First-principles data

Calculations on Au2Sn3In [P-6m2] with r2SCAN yield a cell volume per atom of 24 Å3/atom.

Calculations on Li3ReO4 [I-42m] (at 10 GPa) with LDA yield a cell volume per atom of 9 Å3/atom.